Simulation summary

When a neutral Ga-on-P antisite in zinc-blende GaP in F-43m (32-atom cell, Ga-rich) is calculated with SevenNet-l3i5+D3(BJ) (machine-learned potential), the formation enthalpy is 0.65 eV.
When Te_{i}^0 in ZnTe in #119 (32-atom supercell at +1.2% equibiaxial strain parallel to (001), Te-rich growth conditions) is calculated with PET-OMat-S+D3(BJ) (machine-learned potential), the formation enthalpy is 2.20 eV.
We ran PBE on Va_{N}^0 in theta-TaN (36-atom host supercell, N-rich regime) and found that its formation enthalpy is 4.74 eV.
When neutral antisite vanadium on the iron sublattice in V2FePd in #123 (32-atom host supercell, chemical potentials taken from the elemental phases) is calculated with PBE, the formation enthalpy is 0.57 eV.
We ran revTPSS on As_{P}^0 (site 2 of 2) in Ga3AlP2As2 in #160 (32-atom host supercell, chemical potentials taken from the elemental phases) (remark: doubtful: it includes the strain energy of another functional's geometry) and found that its formation enthalpy is 0.14 eV.
We ran PBEsol on Va_{Al}^0 in CsAlO2 in #227 (32-atom host supercell, chemical potentials taken from the elemental phases) (remark: doubtful: it includes the strain energy of another functional's geometry) and found that its formation enthalpy is 12.64 eV.
We ran PBEsol on Va_{Sc}^0 in AuCu3-type ScIn3 in #221 (32-atom host supercell, Sc-rich regime) and found that its formation enthalpy is 1.82 eV.
When a neutral As-on-Ga antisite (site 2 of 8) in Ga8P3As3Sb2 in Pm (32-atom cell, from the pure elements) is calculated with SevenNet-0+D3(BJ) (machine-learned potential), the formation enthalpy is 1.05 eV.
We ran SevenNet-l3i5 (machine-learned potential) on a neutral F vacancy in rutile MgF2 in P42/mnm (24-atom cell, Mg-rich) and found that its formation enthalpy is 2.09 eV.
We ran PBE+D3(BJ) on Va_{In}^0 (next to 1 As and 3 P) in In2Ga2AsP3 in #160 (32-atom host supercell, chemical potentials taken from the elemental phases) (remark: doubtful: it includes the strain energy of another functional's geometry) and found that its formation enthalpy is 3.52 eV.
When a neutral Te-on-Bi antisite (site 4 of 5) in Bi5SbSeTe8 in P1 (30-atom cell, from the pure elements) is calculated with PET-OMat-S+D3(BJ) (machine-learned potential), the formation enthalpy is 0.82 eV.
We ran PBEsol on a neutral Fe vacancy (next to 3 Co, 10 Fe and 1 Pt) in PtCoFe6 in R-3m (32-atom cell, from the pure elements) and found that its formation enthalpy is 2.24 eV.
We ran PET-OMat-S (machine-learned potential) on Va_{La}^0 in LaAl2Ge2 in #164 (-1.5% biaxial (0001) strain, 45-atom supercell, elemental reference states) and found that its formation enthalpy is 2.73 eV.
We ran MACE-MPA-0 (machine-learned potential) on a neutral Nb vacancy in Nb2SC MAX phase in P63/mmc (32-atom cell, from the pure elements) and found that its formation enthalpy is 2.48 eV.
When a neutral Rb vacancy in vacancy-ordered double perovskite Rb2WCl6 in Fm-3m (36-atom cell, from the pure elements) is calculated with PET-MAD-S 1.6 (machine-learned potential), the formation enthalpy is 3.09 eV.
We ran r²SCAN+rVV10 on As_{Mo}^0 (site 2 of 3) in NbMo3As4 in #6 ((001) biaxial strain ε = -1% (indexed on the ordered crystal's axes), 32 atoms per cell, elemental reference states) (remark: doubtful: it includes the strain energy of another functional's geometry) and found that its formation enthalpy is 2.43 eV.
We ran SevenNet-0 (machine-learned potential) on Va_{O}^0 (site 1 of 4) in Hf4SnGeSi2O16 in #115 (24-atom host supercell, chemical potentials taken from the elemental phases) and found that its formation enthalpy is 5.91 eV.
We ran r²SCAN+rVV10 on Fe_{Ru}^0 in Ru2FeSn in #225 (32-atom host supercell, chemical potentials taken from the elemental phases) (remark: doubtful: it includes the strain energy of another functional's geometry) and found that its formation enthalpy is 0.50 eV.
We ran PBE on a neutral Fe-on-Co antisite (next to 4 Co, 4 Fe and 4 Pt) in Fe2Pt3Co3 in P-4m2 (32-atom cell, from the pure elements) and found that its formation enthalpy is 0.01 eV.
We ran RPBE on Va_{Si}^0 (site 3 of 8) in GeSi2 in #8 (24-atom host supercell, Si-rich regime) (remark: doubtful: it includes the strain energy of another functional's geometry) and found that its formation enthalpy is 1.91 eV.
We ran PBEsol on a neutral Bi vacancy in rhombohedral BiFeO3 in R3c (40-atom cell, from the pure elements) and found that its formation enthalpy is 2.55 eV.
When Va_{C}^0 (next to 1 Hf, 2 Nb and 3 Ta) in HfTa2NbC4 in #12 (32-atom host supercell, chemical potentials taken from the elemental phases) is calculated with PET-OMAD-S (machine-learned potential), the formation enthalpy is 0.62 eV.
We ran r2SCAN on H_{i}^0 in Fe2B in #140 (24-atom host supercell, B-rich regime) (remark: doubtful: it includes the strain energy of another functional's geometry) and found that its formation enthalpy is 1.01 eV.
When Va_{Sb}^0 in Sr2GaSbO6 in #87 (40-atom host supercell, chemical potentials taken from the elemental phases) is calculated with r2SCAN, the formation enthalpy is 13.02 eV.